compound & method & remark & constant-volume specific heat (harmonic approximation, 100 K) [J/(g K)] & constant-volume specific heat (harmonic approximation, 150 K) [J/(g K)] & constant-volume specific heat (harmonic approximation, 200 K) [J/(g K)] & constant-volume specific heat (harmonic approximation, 250 K) [J/(g K)] & constant-volume specific heat (harmonic approximation, 300 K) [J/(g K)] & constant-volume specific heat (harmonic approximation, 400 K) [J/(g K)] \\
\hline
amorphous In$_{0.6}$Sn$_{0.35}$Ga$_{0.05}$O$_{1.675}$ & r2SCAN+rVV10 & a learned potential made the glass & 0.163 & 0.238 & 0.295 & 0.338 & 0.368 & 0.407 \\